{"compound": "Br1 Ca3 I2 P1", "space_group": "Pm, monoclinic", "method": "HISS+SOC", "calculated minimum direct band gap [eV]": 3.333}